a Ge(100) [Fd-3m]/ZnSnP2(100) [I-42d] junction, coincidence cell 2 was studied in r2SCAN+rVV10 (remark: this method missed its lab check), where its valence band lineup (film measured from the substrate) equals 0.66 eV and its conduction band lineup (film measured from the substrate) equals -0.26 eV.

a CuInS2(101) [I-42d]/CuAlSe2(101) [I-42d] junction was studied in r2SCAN+rVV10 with HSE06 band edges (remark: not checked against measurements), where its valence band lineup (film measured from the substrate) equals 0.04 eV and its conduction band lineup (film measured from the substrate) equals -1.08 eV.

Within HSE06 + SOC, the GaN/AlxGa1−xN (x = 0.1875) interface, coherently strained to (0001)-oriented AlN is found to have a conduction band lineup (second layer measured from the first layer) of 0.221 eV, a calculated band gap of the first layer of 3.325 eV and a calculated band gap of the second layer of 3.693 eV.

Within r2SCAN+rVV10, Fm-3m NbN(100) on Im-3m W(100) is found to have a work of separation of 6.77 J/m2, a closest atomic contact across the interface of 2.09 angstrom and a V_CPD of -0.96 eV.